First-principles data

Compound  Symmetry  System  Theory  Remark  Specific surface energy [J/m^2]
IrPtSc₂(110) surface  #123  4.5 Å film  DFT-HSE06  doubtful: it includes the strain energy of another functional's geometry  1.5